Computed values

Q: What does r2SCAN+rVV10 give for Si$_{2}$Se$_{3}$ [R$\bar{3}$c]?
A: The formation enthalpy is -0.43 eV/atom.